Computed values

amorphous oxide with a metal composition of In:Ga:Zn = 1:4:1, O atom (bonded to 1 In and 2 Ga; to 1 In and 3 Ga without the defect; 3.19 Å from the defect) at an O vacancy (charge 0; the missing O was bonded to 1 In, 1 Ga and 1 Zn; nearest metals Ga at 1.5 Å, In at 1.6 Å, Zn at 2.2 Å, Ga at 3.3 Å and Ga at 3.6 Å)
functional: r2SCAN
remark: such values missed their lab check; a learned potential made the glass
quadrupole coupling C_Q of ¹⁷O: 3.57 MHz
field-gradient asymmetry η: 0.42

TaSi2 (P6222), Ir on Si's site, rich limits set by the pure elements or spontaneous vacancies, ignoring other compounds
functional: r2SCAN
remark: not checked against measurements
solution energy (Ta-rich, Ir from bulk Ir): 0.24 eV
solution energy (Si-rich, Ir from bulk Ir): 0.93 eV

bare, unpassivated amorphous Al2O3, C atom (in C4H12NSi; bonded to 3 H and N; one of 2 alike) of reacted SiMe3(NMe2) (split into C4H12NSi (on Al and O) and CH3 (on Al)), adsorbate coverage of 0.90 per nm²
functional: HSE06 ΔSCF on r²SCAN+rVV10 geometries
remark: its lab check passed, but had no case like this; one small patch, and a learned potential made the glass; other products may be lower
core-level C 1s binding energy (from the vacuum level of the adsorbate-free surface, calibrated to one measured line): 291.76 eV

zinc-blende ZnS (F-43m), sulfur divacancy (V_S–V_S), charge 0, atom: Zn with 2 S at 2.41 to 2.47 Å and 2 Zn at 2.64 to 2.86 Å, part of the defect
functional: PBEsol ΔSCF on r²SCAN geometries
remark: such values missed their lab check, which had only other elements
core-level Zn 2p binding-energy shift (relative to the perfect crystal): 0.22 eV

InF3(01-12), ligand transfer F* + SiCl4 → Cl* + SiFCl3, which hands Cl to a top In atom (originally bonded to 6 F; already with 1 Cl in place of as many F), 1.17 nm² cell
functional: rev-vdW-DF2//r²SCAN+rVV10
remark: not checked against measurements; other bonds change too; the product has a lower form
reaction energy (from the separated reactants to the separated products): -0.06 eV
desorption energy of the gaseous product: 0.70 eV

gaseous NbO(NH2)3, name: triamidooxoniobium
functional: binary-encounter-Bethe (BEB) theory on G0W0 levels//ωB97X-D3(BJ)
remark: not checked against measurements; a structure keeps a stray imaginary mode
total electron-impact ionization cross section at 10 eV: 0.135 Å²
total electron-impact ionization cross section at 12 eV: 0.843 Å²
total electron-impact ionization cross section at 15 eV: 2.66 Å²
total electron-impact ionization cross section at 20 eV: 5.93 Å²
total electron-impact ionization cross section at 30 eV: 10.4 Å²
total electron-impact ionization cross section at 50 eV: 14.2 Å²

HfN (Fm-3m), shear plane (111), shear direction [11-2], remaining stresses zero
functional: r2SCAN
stiffness of the softest long-wavelength acoustic wave (at 21% shear strain): 68.5 GPa
stiffness of the softest long-wavelength acoustic wave (at 24.5% shear strain): 39.0 GPa

OH-terminated amorphous InGaZnO4 (6.9 OH nm⁻²), band of the O-H stretch of weakly hydrogen-bonded OH bonded to two Zn (one mode per cell) at the reacting site before the step O-HfCl3* + H2O → O-HfCl2(OH)* + HCl (earlier: HfCl4 binds at O-H and loses Cl as HCl), 1.2 nm² surface cell
functional: PBEsol
remark: one small patch, and a learned potential made the glass; other bonds also changed, which the equation doesn't show
mean length of the stretching bonds: 0.978 Å

MoF6 adsorbed on GaN(0001), with OH on three in four of the top Ga atoms and H2O on the rest, coverage 0.95 per nm², reacted: MoOF6 (with O from the surface, on Ga)
functional: rev-vdW-DF2//r²SCAN+rVV10
remark: not checked against measurements; the slab has an unscreened polarization field; the surface is metastable, as it has a lower form; other products may be lower
reactive adsorption energy from the gas (negative if exothermic): -1.71 eV

B-Nb2O5 (C2/c), Co interstitial (Co_i)
functional: DD-RSH-CAM
remark: a lower state may be missing; this method missed its lab check on levels
zero phonon line (electron capture at charge +3): 2.79 eV
relaxation energy (electron capture at charge +3): 1.01 eV
mean phonon energy (electron capture at charge +3): 77 meV
lower bound on the Huang Rhys factor (electron capture at charge +3): 13.2
classical barrier to nonradiative capture (electron capture at charge +3): 0.78 eV
emission peak if radiative (electron capture at charge +3): 1.78 eV

ordered Hf0.5Zr0.5O2 (Pc), W-La pair (W_Hf–La_Hf), ordered alloy, lowest-energy configuration for each charge state
functional: DD-r²SCAN
remark: the supercell may bias an open shell's anisotropy; not checked against measurements
slope of the formation energy with tensile biaxial strain in the (001) plane (charge -1, Fermi level at the valence band top): -220 meV/%
slope of the formation energy with tensile strain under uniaxial stress along [100] (charge -1, Fermi level at the valence band top): -42 meV/%

Ga2O3 in the amorphous phase, O atom (neighbours Ga at 1.83 Å (which has 4 O), Ga at 1.93 Å (5 O), Ga at 1.97 Å (4 O); 3.03 Å from the defect) at an O vacancy (charge 0; the missing O was bonded to 3 Ga; nearest metals Ga at 1.4 Å, Ga at 1.7 Å, Ga at 2.3 Å, Ga at 3.3 Å and Ga at 3.4 Å)
functional: r²SCAN ΔSCF
remark: not checked against measurements; a learned potential made the glass; includes a lasting rearrangement of the glass
core-level O 1s binding-energy shift (relative to its element's mean in the defect-free film): -0.54 eV

Te_S point defect in 1L Janus MoSSe (2H), free-standing
functional: HSE06
remark: not checked against measurements
formation energy when neutral (from solid Te and α-S): 0.88 eV

amorphous In-Zn-O with In:Zn = 2:1, In atom (bonded to 5 O; to 6 O without the defect; 2.02 Å from the defect) at an O vacancy (charge +2; the missing O was bonded to 3 In; nearest metals In at 2.0 Å, In at 2.3 Å, Zn at 3.3 Å, In at 3.3 Å and In at 3.6 Å)
functional: LAK on r²SCAN geometries
remark: such values missed their lab check, which had only other elements; a learned potential made the glass; the structure isn't a minimum in HSE06; includes a lasting rearrangement of the glass
quadrupole coupling C_Q of ¹¹⁵In: 332 MHz

TiAlN2 (I41/amd), C migration by the interstitial mechanism, at rest C takes a site of N and pushes that atom out, in the fastest direction, within the (001) plane, under 1 bar each of CH4 and H2, as if the solution stayed dilute and no compound formed
functional: r²SCAN + harmonic transition-state theory
remark: not checked against measurements
log10 of the permeability in atoms/(m s) (100 °C): -75.8
log10 of the permeability in atoms/(m s) (400 °C): -29.9
log10 of the permeability in atoms/(m s) (800 °C): -8.3

F_O in amorphous In-Zn oxide (In:Zn = 1:1), original local environment of the O site: 2 Zn at 1.96 and 2.22 Å, 2 In at 2.09 and 2.14 Å
functional: r2SCAN
remark: a learned potential made the glass; not checked against measurements; one site in one model
Fermi level, counted upwards from the conduction band minimum, at which the ion takes two electrons and parts into a neutral O vacancy and a distant ion (charge +1): 0.96 eV